reaction [Ga(H<sub>2</sub>O)<sub>6</sub>]³⁺ + CH<sub>4</sub>N<sub>2</sub>O ⇌ [Ga(CH<sub>4</sub>N<sub>2</sub>O)(H<sub>2</sub>O)<sub>5</sub>]³⁺ + H<sub>2</sub>O in aqueous solution, ligand, in any protonation state: urea
functional: ωB97M-V/SMD//B3LYP-D4 with 12 explicit outer waters
remark: this method missed its lab check; the method's mean absolute error on like measurements is 1.8 log units
decadic logarithm of the complexation constant at 25 °C: -0.7
standard Gibbs free energy of reaction at 25 °C: 4.2 kJ/mol

ligand exchange [Cu(H<sub>2</sub>O)<sub>6</sub>]²⁺ + C<sub>4</sub>H<sub>4</sub>NO<sub>2</sub>⁻ ⇄ [Cu(C<sub>4</sub>H<sub>4</sub>NO<sub>2</sub>)(H<sub>2</sub>O)<sub>4</sub>]⁺ + 2 H<sub>2</sub>O in aqueous medium, ligand, in any protonation state: succinimidate
functional: r²SCAN-D4/SMD//B3LYP-D4 with 12 explicit outer waters
remark: the same calculation in ωB97M-V/SMD missed its lab check; the method's mean absolute error on like measurements is 1.9 log units; a structure keeps a stray imaginary mode
decadic logarithm of the complexation constant at 25 °C: 9.0

reaction [Au(H<sub>2</sub>O)<sub>4</sub>]³⁺ + C<sub>3</sub>H<sub>2</sub>O<sub>4</sub>²⁻ ⇌ [Au(C<sub>3</sub>H<sub>3</sub>O<sub>4</sub>)(OH)(H<sub>2</sub>O)<sub>2</sub>]⁺ + H<sub>2</sub>O in aqueous solution, ligand, in any protonation state: malonate
functional: LC-ωPBE-D3(BJ)/SMD//B3LYP-D4 with no outer waters
remark: the same calculation in ωB97M-V/SMD missed its lab check; the method's mean absolute error on like measurements is 8.8 log units
decadic logarithm of the complexation constant at 25 °C: 42.6

the aqueous equilibrium [In(H2O)6]³⁺ + C6H4O2²⁻ ⇌ [In(C6H4O2)(H2O)4]⁺ + 2 H2O, ligand, in any protonation state: catecholate
functional: ωB97M-V/C-PCM//B3LYP-D4 with no outer waters
remark: the same calculation in ωB97M-V/SMD missed its lab check
decadic logarithm of the complexation constant at 25 °C: 56.0